DFT results

## La2Au2SnGe (space group P3m1)
DFT-r2SCAN results
bulk modulus: 78 GPa